A (110) slab of lanthanum bismuth telluride La2BiTe [No. 141] (9.2 Å film) was studied in optPBE-vdW, where its surface energy equals 0.9 J/m².